Computed values

Task: estimate the rev-vdW-DF2 result for In4 Li1 Mg1 Sr6 in C2/m (remark: doubtful: it includes the strain energy of another functional's geometry).
Answer: energy of mixing ΔE_mix (reference states: Sr3MgIn2 and Sr3LiIn2, both in space group Cmmm) -1.533 meV atom⁻¹